theta-aluminium oxide (space group C2/m), substitutional N on the O site neighboring substitutional Hf on the Al site, charge -1, spin 1/2, on the Al site with 6 O at a mean 1.93 Å and the O site with 4 Al at a mean 1.93 Å, about Cs symmetry, nucleus: Al with 6 O at 1.83 to 2.02 Å, 4.44 Å from the atom with the most spin by r²SCAN on HSE06 geometries (remark: the isotropic part lacks core polarization) -> a<sub>iso</sub>(²⁷Al) 42.0 MHz, b(²⁷Al) = (A<sub>∥</sub> − A<sub>iso</sub>)/2 1.72 MHz
wurtzite AlN (space group P63mc), Ca on Al's site next to Mg on Al's site, charge 0, spin 1, about Cs symmetry, nucleus: Al with 4 N at 1.87 to 1.88 Å, 4.86 Å from the atom with the most spin, mean of 2 alike by PBEsol on HSE06 geometries (remark: the ground state is unsure; the isotropic part lacks core polarization) -> a<sub>iso</sub>(²⁷Al) -10.2 MHz, b(²⁷Al) = (A<sub>∥</sub> − A<sub>iso</sub>)/2 0.33 MHz